Simulation summary

gallium nitride, germanium dopant on a nitrogen site (Ge_N), charge +2, spin 3/2, about C3v symmetry, nucleus: Ga with 3 N at 1.90 Å and 1 Ge at 2.39 Å, 2.39 Å from the atom with the most spin, mean of 3 alike by DD-PBE0 on HSE06 geometries (remark: the isotropic part lacks core polarization) => A_iso(⁶⁹Ga) -24.0 MHz, anisotropic part (A∥ − a_iso)/2 of the ⁶⁹Ga hyperfine interaction 17.6 MHz
monoclinic gallium oxide, oxygen–oxygen complex (O_i–O_i), charge -1, spin 1/2, about Ci symmetry, nucleus: Ga with 5 O at 1.84 to 1.98 Å, 1.97 Å from the atom with the most spin, mean of 2 alike by r2SCAN on HSE06 geometries (remark: this charge is never the stable one; the isotropic part lacks core polarization; in a test radical the isotropic part was over 25% off the all-electron value) => A_iso(⁶⁹Ga) -41.3 MHz, anisotropic part (A∥ − a_iso)/2 of the ⁶⁹Ga hyperfine interaction -0.80 MHz
IGZO in No. 10, vacancy–aluminum complex (Va_In–Al_Zn), Ga and Zn ordered in rows, charge -1, spin 1/2, on the In site with 6 O at a mean 2.19 Å, about Cs symmetry, nucleus: Ga with 5 O at 1.85 to 2.16 Å, 4.63 Å from the atom with the most spin, mean of 2 alike by DD-PBE0 on HSE06 geometries (remark: the isotropic part lacks core polarization) => A_iso(⁶⁹Ga) -2.76 MHz, anisotropic part (A∥ − a_iso)/2 of the ⁶⁹Ga hyperfine interaction 0.25 MHz
zinc-blende GaAs in F-43m, interstitial C, charge +1, spin 1/2, about C2v symmetry, nucleus: Ga with 4 As at 2.44 to 2.45 Å, 7.33 Å from the atom with the most spin, mean of 4 alike by PBEsol on HSE06 geometries (remark: the isotropic part lacks core polarization) => A_iso(⁶⁹Ga) 10.5 MHz, anisotropic part (A∥ − a_iso)/2 of the ⁶⁹Ga hyperfine interaction 0.90 MHz